r²SCAN gives a (10-10) thin film of strontium rhodium antimonide (Sr6RhSb2) (thickness: approx. 8 Å, indexing: ordered cell) a WF of 2.54 eV.
GGA-PBEsol predicts that the (101) tetragonal Sn4SbAs2 surface [No. 121] (film 10.5 angstroms in thickness) has a WF of 4.39 eV.
GGA-PBEsol predicts that a (100) thin film of iron oxide (Fe2O3) (about 10 Å thick, with aluminum in place of the outermost iron) has a WF of 4.43 eV.
GGA-PBEsol predicts that the (100) surface of HfMn2P2 [I4/mmm] (7.6 Å film) has a WF of 4.51 eV.
SOGGA predicts that the (10-11) surface of Ir3Zn2 [R-3m] (9.4 Å film) has a WF of 4.92 eV.
r2SCAN+D3(BJ) gives the (001) surface of CaPd4P2 [P42/mnm] (7.4 Å film) a WF of 4.21 eV.
DFT-LDA gives the (110) surface of AuO [P21/c] (14.0 Å film) a WF of 6.63 eV.
DFT-LDA gives the (100) surface of Ti4Co [I4/m] (14.0 Å film) a WF of 3.64 eV.
HSE gives the (010) monoclinic Ti5V3C2N2 surface [No. 8] (film 3.4 angstroms in thickness) a WF of 3.63 eV.
r²SCAN gives the (10-10) trigonal intermetallic Y3AuZn2 surface [No. 164] (film 13.0 angstroms in thickness) a WF of 3.44 eV.
r2SCAN+D3(BJ)-ATM predicts that the (100) orthorhombic intermetallic TiV5 surface [No. 65] (film 4.3 angstroms in thickness) has a WF of 4.41 eV.
HSEsol predicts that a (10-10) thin film of intermetallic CaMgAu2 (thickness ≈ 9 Å, indices referred to the ordered cell, Pd substituted for the outermost Au) has a WF of 3.21 eV.
r²SCAN gives the (010) monoclinic Pt3S2Se2Te2 surface [No. 8] (film 5.8 angstroms in thickness) (remark: doubtful) a WF of 5.11 eV.
GGA-PBEsol predicts that the (001) monoclinic intermetallic La8PdSn2 surface [No. 12] (film 6.4 angstroms in thickness) has a WF of 3.13 eV.
r²SCAN predicts that a (100)-oriented surface of monoclinic titanium niobium silicide (TiNbSi4) [No. 12] (film 20.4 angstroms in thickness) has a WF of 4.35 eV.
r2SCAN+SOC predicts that the (100) surface of TiRh2 [Pnma] (10.5 Å film) has a WF of 4.17 eV.
r²SCAN gives the (110) orthorhombic intermetallic Rh2Sn surface [No. 62] (film 8.4 angstroms in thickness) a WF of 4.48 eV.
r²SCAN gives the (001) orthorhombic intermetallic IrIn3 surface [No. 63] (film 8.7 angstroms in thickness) a WF of 3.99 eV.
r²SCAN predicts that the (110) orthorhombic intermetallic Mg2Rh surface [No. 63] (film 12.4 angstroms in thickness) has a WF of 3.51 eV.
MS-B86bl predicts that the (001) orthorhombic intermetallic MgZr3 surface [No. 59] (film 11.0 angstroms in thickness) has a WF of 3.47 eV.
TM gives the (11-20) surface of Cr4GeC2As [P-6m2] (7.3 Å film) (remark: doubtful) a WF of 4.57 eV.
r²SCAN predicts that the (010) monoclinic intermetallic Y3Pt2Ni surface [No. 11] (film 8.7 angstroms in thickness) has a WF of 3.48 eV.
r²SCAN gives a (100)-oriented surface of orthorhombic barium strontium gallium silicide (BaSr2Ga2Si2) [No. 71] (film 10.4 angstroms in thickness) a WF of 3.09 eV.
r²SCAN predicts that the (001) orthorhombic intermetallic AuAg3 surface [No. 63] (film 9.4 angstroms in thickness) (remark: doubtful: the k-mesh, or the interpolation on it, may be too coarse) has a WF of 4.45 eV.
r²SCAN predicts that a (111)-oriented surface of cubic uranium germanide (UGe3) [No. 221] (film 7.2 angstroms in thickness) has a WF of 4.13 eV.
GGA-PBEsol gives a (010) film of TiSiO4 (about 9 Å thick (on the ordered crystal's own axes), with Se for the outermost O) a WF of 5.06 eV.
GGA-PBEsol predicts that the (110) tetragonal intermetallic Co4PdAl5 surface [No. 123] (film 6.0 angstroms in thickness) has a WF of 4.87 eV.
DFT-LDA gives the (0001) trigonal intermetallic Ag8Cu surface [No. 162] (film 6.9 angstroms in thickness) (remark: doubtful) a WF of 4.96 eV.
r²SCAN gives the (100) tetragonal Ba4PBiO surface [No. 107] (film 12.8 angstroms in thickness) a WF of 2.52 eV.
rMS-RPBEl gives a (100)-oriented surface of tetragonal barium nickel silicide (BaNiSi) [No. 129] (film 12.0 angstroms in thickness) a WF of 2.53 eV.
GGA-PBEsol gives the (110) cubic intermetallic Hf2MoPd surface [No. 225] (film 4.6 angstroms in thickness) a WF of 4.20 eV.
GGA-PBEsol gives the (001) monoclinic intermetallic Eu5Pd2 surface [No. 15] (film 3.8 angstroms in thickness) a WF of 2.64 eV.